{"compound": "a-InGaZnO (In:Ga:Zn = 3:2:1)", "system": "In atom (bonded to 5 O; 3.64 Å from the defect) at interstitial H (charge -1; as H on metal; nearest metals Ga at 1.7 Å, Ga at 1.9 Å, Ga at 2.8 Å, Ga at 2.9 Å and In at 3.3 Å)", "method": "DFT (r2SCAN)", "remark": "not checked against measurements; a learned potential made the glass; usually not the lowest form at this charge; without the cell's charged background, about 0.2 eV higher per unit of positive charge; with the core hole its sign may differ", "initial-state ΔBE(In 1s) vs. the In mean in the defect-free film [eV]": 0.13, "In 1s binding energy shift in the initial-state approximation, relative to the same atom without the defect [eV]": -0.05}